First-principles data

## BiNbTi2Zr4 (Amm2, #38)
vdW-DF results
remark: doubtful: it includes the strain energy of another functional's geometry
formation enthalpy: 0.01 eV atom⁻¹

## MnFePtNi (P4mm)
PBEsol results
remark: not the ground state
formation enthalpy: 0.00 eV atom⁻¹